{"compound": "BaSrBi2B2S8", "space_group": "Cm", "method": "HSE06 hybrid DFT", "remark": "doubtful: it includes the strain energy of another functional's geometry", "BaBiBS4–SrBiBS4 mixing energy (C2/m endmembers as reference) [meV per atom]": 1.562}
{"compound": "Mg7ZnSn4", "space_group": "P-43m", "system": "on the lattice of Mg7ZnGe4", "method": "SevenNet-0 (machine-learned potential)", "remark": "without LO-TO splitting", "highest optical phonon frequency at Γ [cm-1]": 311}
{"compound": "NbVW2", "space_group": "F-43m", "method": "HSEsol", "computed band gap [eV]": 0.00}
{"compound": "MgRh3B", "space_group": "Amm2", "method": "HSE06 hybrid DFT", "volume per atom [Å³/atom]": 13.0}